Calculated properties

AlN(101̄0) surface with every top-layer Al capped by one NH₂ and every top-layer N capped by one H, reaction N-AlMe2* + N2H4 → N-AlMe(NHNH2)* + CH4 (co-reactant's ligand exchange; following N-H* + AlMe3 → N-AlMe2* + CH4; the grafted Al is bonded to one N and one NH2 of the surface), 0.93 nm² simulation cell; r2SCAN+rVV10 (remark: this method missed its lab check on barriers; a higher saddle may lie on the way; the saddle covers only part of the step); activation barrier (from the adsorbed state) 2.07 eV; transition-state energy (relative to the separated reactants) 1.51 eV; reverse barrier (from the adsorbed products) 2.26 eV; overall barrier (largest rise from any state to a later one, desorption included) 2.07 eV
α-cristobalite SiO2(101) with 4.9 single silanols per nm², reaction O-H* + SiPh(OMe)3 → O-Si(OMe)3* + C6H6 (first ligand exchange), 1.63 nm² cell; HSE06-D3(BJ)//r2SCAN+rVV10 (remark: r2SCAN+rVV10 missed its lab check on barriers); activation barrier (from the adsorbed state) 1.79 eV; transition-state energy (relative to the separated reactants) 0.60 eV; reverse barrier (from the adsorbed products) 2.86 eV; overall barrier (largest rise from any state to a later one, desorption included) 1.79 eV
clean TiN (100) facet, reaction Hf(NEtMe)4 → C12H31HfN4* + H* (by C-H scission, with the H going to the surface's N; Hf(NEtMe)4 = tetrakis(ethylmethylamido)hafnium), 1.16 nm² periodic slab model; rev-vdW-DF2//r2SCAN+rVV10 (remark: r2SCAN+rVV10 missed its lab check on barriers; crowded by its periodic images); activation barrier (from the adsorbed state) 1.22 eV; transition-state energy (relative to the separated reactants) -1.11 eV
Ir(111), with a quarter layer of O in fcc hollows (2×2), reaction RuCp2 → C10H9Ru* + H* (dissociative adsorption), 1.02 nm² cell; r2SCAN+rVV10 (remark: this method missed its lab check on barriers; a higher saddle may lie on the way; the saddle covers only a later part of the step); activation barrier (from the start of the path) 0.02 eV; transition-state energy (relative to the separated reactants) -1.26 eV; reverse barrier 0.05 eV; overall barrier (largest rise from any state to a later one) 0.02 eV
bare Mo(110) slab, reaction BuCHCH2 → C6H11* + H* (by C-H scission; BuCHCH2 = 1-hexene), 1.12 nm² periodic slab model; RPBE//r2SCAN+rVV10 (remark: r2SCAN+rVV10 missed its lab check on barriers); activation barrier (from the adsorbed state) 0.59 eV; transition-state energy (relative to the separated reactants) 0.05 eV
Cl-terminated Si(001)-(2×1), reaction AsH3(g) + Cl* → AsH2* + HCl(g) (exchange with a surface group; the two bonds swap partners) at a surface Ge atom next to Si, computational cell spanning 2.36 nm^2; rev-vdW-DF2//r2SCAN+rVV10 (remark: not checked against measurements); activation barrier (from the adsorbed state) 0.77 eV; transition-state energy (relative to the separated reactants) 0.63 eV; reverse barrier (from the adsorbed products) 0.48 eV
OH/NH-covered β-Si₃N₄(0001), with 6.0 OH nm⁻² and 6.0 NH nm⁻², reaction Ru(chd)(CO)3 → Ru(chd)(CO)2* + CO (Ru(chd)(CO)3 = tricarbonyl(1,3-cyclohexadiene)ruthenium), 1.50 nm² periodic slab model; HSE06-D3(BJ)//r2SCAN+rVV10 (remark: r2SCAN+rVV10 missed its lab check on barriers; the slab has a lower form); activation barrier (from the adsorbed state) 1.56 eV; transition-state energy (relative to the separated reactants) 0.89 eV
HfF₄(100) slab with one more HfF₄ unit, ligand transfer F* + AlCl(CH3)2 → Cl* + AlF(CH3)2, which hands Cl to the added Hf atom (originally bonded to 6 F), in-plane supercell area: 1.52 nm2; rev-vdW-DF2//r2SCAN+rVV10 (remark: r2SCAN+rVV10 missed its lab check on barriers; a barrierless path may exist; a higher saddle may lie on the way; a lower path may exist); activation barrier (from the adsorbed state) 0.34 eV; transition-state energy (relative to the separated reactants) -1.10 eV; reverse barrier (from the adsorbed products) 0.51 eV; overall barrier (largest rise from any state to a later one, desorption included) 1.65 eV
bare Ru(0001), reaction MoO2Cl2 → MoOCl* + O* + Cl* (in which further bonds part too), 1.01 nm² cell; r2SCAN+rVV10 (remark: this method missed its lab check on barriers; a higher saddle may lie on the way; the adsorbed molecule has a nearly broken bond; the saddle may be that of another motion); activation barrier (from the adsorbed state) 0.59 eV
bare Cu(111) slab, reaction MoOF4 → MoOF3* + F*, 0.88 nm² periodic slab model; rev-vdW-DF2//r2SCAN+rVV10 (remark: r2SCAN+rVV10 missed its lab check on barriers; the saddle may be that of another motion); activation barrier (from the adsorbed state) 0.74 eV; transition-state energy (relative to the separated reactants) 0.22 eV
monoclinic HfO₂(1̄11) with hydroxyl coverages of 2.3 OH/nm² (terminal) and 2.3 OH/nm² (bridging), reaction O-H* + Hf(MeCp)2Me(OMe) → O-Hf(MeCp)Me(OMe)* + MeCpH (first ligand exchange), 1.31 nm² simulation cell; RPBE//r2SCAN+rVV10 (remark: r2SCAN+rVV10 missed its lab check on barriers; a higher saddle may lie on the way; crowded by its periodic images); activation barrier (from the adsorbed state) 0.79 eV; transition-state energy (relative to the separated reactants) 2.24 eV; reverse barrier (from the adsorbed products) 2.29 eV; overall barrier (largest rise from any state to a later one, desorption included) 2.24 eV
2×1-reconstructed clean Si(001), reaction BH3(g) → BH2* + H* (dissociative adsorption) at facing atoms of two dimer rows (bare Si and bare Si), 2.36 nm² simulation cell; r2SCAN+rVV10 (remark: this method missed its lab check on barriers; the path was followed in a higher electronic state); activation barrier (from the adsorbed state) 0.60 eV; transition-state energy (relative to the separated reactants) -0.75 eV; reverse barrier 1.83 eV
otherwise H-terminated 4H-SiC(0001) with bilayer steps, reaction SiF4(g) → SiF3* + F* (dissociative adsorption) at two neighbouring atoms of a step's edge (bare C and bare C), 2.62 nm² simulation cell; r2SCAN+rVV10 (remark: this method missed its lab check on barriers; a barrierless path may exist; a spin crossing wasn't calculated); activation barrier (from the adsorbed state) 1.38 eV; transition-state energy (relative to the separated reactants) 1.15 eV; reverse barrier 1.93 eV; overall barrier (largest rise from any state to a later one) 1.38 eV
otherwise adsorbate-free Si₀.₇₅Ge₀.₂₅(001) 2×1 surface, epitaxially strained to Si (−1.0%), reaction H* + H* → H2(g) (recombinative desorption) at the two atoms of one dimer (Ge-H and Ge-H), 2.36 nm² simulation cell; HSE06-D3(BJ)//r2SCAN+rVV10 (remark: r2SCAN+rVV10 missed its lab check on barriers; a higher saddle may lie on the way; one random arrangement of the alloy; other bonds change too; the surface rearranged as it relaxed); activation barrier 2.01 eV; reverse barrier (from the adsorbed products) 0.87 eV
clean TiC (100) facet, reaction SiMe3(NMe2) → C5H14NSi* + H* (by C-H scission; SiMe3(NMe2) = (dimethylamino)trimethylsilane), 1.21 nm² periodic slab model; r2SCAN+rVV10 (remark: this method missed its lab check on barriers); activation barrier (from the adsorbed state) 1.07 eV; transition-state energy (relative to the separated reactants) -0.02 eV
amorphous SiOCN containing 11 atomic percent hydrogen (modeled as Si₄₀O₄₀N₁₈C₁₀H₁₄), reaction Si-N + H2O → Si-OH + H-N of one molecule with one Si-N bond, mean of representative bonds, n = 3; rev-vdW-DF2 on r2SCAN+rVV10 geometries (remark: barely checked against measurements; the glass is a bond-switching model; probably about 0.2 eV too low, to judge by coupled cluster on molecules; at some sites the attacked bond doesn't fully break; at some sites a higher saddle may lie on the way); activation barrier (from the molecule's lowest state beside the bond) 1.85 eV